First-principles data

ordered Ti₀.₅Zr₀.₅Se₀.₅Te₁.₅ (space group P1) by HSE06+D3(BJ) => theoretical band gap 0.0 eV
Ta₂Co₆B (space group Fm-3m), C_B defect, 1 in 4 by AM05 (remark: doubtful: it includes the strain energy of another functional's geometry) => substitutional energy 0.5 eV
Pt₂PdGe (space group Fmmm) by DFT (r2SCAN) => N(E) within ~0.4 eV of EF 0.325 states/eV per atom
DyTiGe, (001) surface slab, about 8 Å thick, with Sc for the outermost Dy by PBEsol+SOC => workfunction 3.3 eV
Sr₂BeP₂ (space group Cmc2₁) by PET-OMAD-S (machine-learned potential) => Hill shear modulus 30.67 GPa, aggregate Young's modulus Y (VRH) 75.68 GPa, ν (Hill average) 0.234, polycrystalline P-wave velocity 5.079 km/s, S-wave velocity of the polycrystalline material 2.994 km/s, Debye temperature ΘD from the average sound velocity 342.9 K
shandite-type Rh₃In₂S₂ by PET-OMat-S (machine-learned potential) => formation energy per atom -0.5 eV per atom
SbBO3, Ti substituting for Sb in a sheet, 1 in 6 by BEEF-vdW (remark: doubtful: it includes the strain energy of another functional's geometry) => substitutional energy -2.8 eV
TaWN(10-10) (space group P31m), 13.5 Å film by DFT (r2SCAN) => workfunction 4.3 eV
Ti3NiPt3Bi4 (space group Cm) by DFT (r2SCAN) => theoretical band gap 0.5 eV
Ta₃O₇F(010) (space group Cmmm), 5.3 Å film by HISS (remark: doubtful: it includes the strain energy of another functional's geometry) => γ_surf 1.6 J/m2
AlGaTeSe4 (space group I-4) by hybrid DFT (HSE06) => formation energy per atom -0.6 eV per atom
Cu₂GaBSe₃S (space group Pm) by DFT (PBEsol) => energy relative to the composition-weighted average of Cu₂GaBSe₄ and Cu₂GaBS₄ in their Ama2 forms 2.992 meV atom⁻¹
ZnCd₃Hg₂S₆ (space group P1) by DFT (r2SCAN) => direction-averaged hole mass mh (harmonic mean) 0.321 mₑ, Hill shear modulus 18.31 GPa, aggregate Young's modulus Y (VRH) 50.00 GPa, energy relative to the composition-weighted average of Cd₂HgS₃ and Zn₂HgS₃ in their Cmc21 forms 4.034 meV atom⁻¹, ν (Hill average) 0.366, polycrystalline P-wave velocity 3.921 km/s
MgSc₂Pt₂(100) (space group P4/mbm), 11.2 Å film by DFT-LDA (remark: doubtful) => N(E) within ~0.2 eV of EF 0.809 states/eV per atom
CdHg₂Te₃(100) (space group I-4m2), 4.6 Å film by HISS => theoretical band gap 2.3 eV
Ca2Zn4AlSn3 (space group C222) by SG4 (remark: doubtful) => energy relative to the composition-weighted average of CaZn₂Al₂ and CaZn₂Sn₂ in their I4/mmm forms 4.096 meV atom⁻¹
Li₂H₄O₂BrI (space group Pmm2), neutral V_H defect (site 1 of 2), 40-atom cell by DFT (r2SCAN) (remark: doubtful: the cell isn't fully relaxed) => total spin moment per cell 0.999 Bohr magnetons, largest on-site spin moment 0.376 Bohr magnetons
NbVMo₈Si₆ (space group C2) by DFT (r2SCAN) => N(E) within ~0.4 eV of EF 0.598 states/eV per atom
Ba3CaRh8In4 (space group R-3m) by DFT (r2SCAN) => ρ 7.134 g/cc, mean nearest-neighbour distance 2.738 Å, unit cell dimension a 9.281 Å, c 16.24 Å, mean separation ⟨d⟩ between barium and its 2 closest neighbors 2.955 Å, mean separation ⟨d⟩ between calcium and its 2 closest neighbors 2.745 Å
Y₅ScN₆ (space group C2/m), La_Y defect (site 3 of 3), 1 in 15 by r²SCAN+rVV10+SOC => substitutional energy 1.6 eV
Y4AsSe3 (space group I4/mmm), P substituting for Se (site 1 of 2), 1 in 12 by SOGGA11 => N(E) within ~0.4 eV of EF 0.398 states/eV per atom
beta-gallium monoselenide (space group P6₃/mmc), vanadium incorporated on the Ga sublattice, 1 in 16 by DFT-LDA (remark: doubtful: it includes the strain energy of another functional's geometry) => substitutional energy 1.8 eV
Sc₃CuO (space group Cmcm), neutral V_O defect, 30-atom cell, from the pure elements by DFT (r2SCAN) => E_form 6.8 eV
CoTe (space group P4/nmm), sheet, 1 layer by rVV10 => N(E) within ~0.2 eV of EF 1.293 states/eV per atom
TaW₃S₅Se₃ (space group P1), neutral V_S defect (site 2 of 5), 24-atom cell by rev-vdW-DF2 (remark: doubtful: the average over energy may be far from the value at the Fermi level itself, and can even change the other way) => N(E) within ~0.4 eV of EF 0.169 states/eV per atom
Cs₂SiF₆ (caesium hexafluorosilicate) (space group Fm-3m), B_Si defect, 1 in 4 by DFT (r2SCAN) => theoretical largest spacing between adjacent energy levels near the Fermi level 7.504 eV, theoretical HOMO-LUMO energy gap ΔEHL 0.000 eV
zircon-type gadolinium orthovanadate by B3LYP => theoretical largest spacing between adjacent energy levels near the Fermi level 4.761 eV, theoretical HOMO-LUMO energy gap ΔEHL 4.761 eV, largest on-site spin moment 6.942 Bohr magnetons
Rh3Ga2S2 (space group R-3m) by DFT (r2SCAN) => ρ 7.622 g/cc, mean nearest-neighbour distance 2.374 Å, unit cell dimension a 5.513 Å, c 12.72 Å, mean separation ⟨d⟩ between gallium and its 6 closest neighbors 2.681 Å
WRhPt(110) (space group I4mm), 3.9 Å film by DFT (r2SCAN) => theoretical band gap 0.0 eV
Ga₂SSeTe (space group Cc) by DFT (r2SCAN) => CBM effective mass 0.25 mₑ
Ba₂Sr₇(10-10) (space group P-3m1), 11.6 Å film by DFT (r2SCAN) => mean nearest-neighbour distance 4.116 Å, z_max − z_min of the slab's atomic positions 9.677 Å, separation of the closest pair of atoms 4.069 Å
Ni₂AuZn (space group P4/mmm), Hg_Zn defect, 1 in 8 by AM05 (remark: doubtful: it includes the strain energy of another functional's geometry) => substitutional energy 0.8 eV